Crystal, Symmetry, Method, Nv at 300 K [cm^-3], Energy offset ΔE to the next same-spin valence band [eV], E_VBM − E_VBM(opposite spin) [eV]
monoclinic cesium europium vanadium sulfide (CsEuVS4), P21/m, r2SCAN+rVV10, 1.5e+21, 0.00, 1.50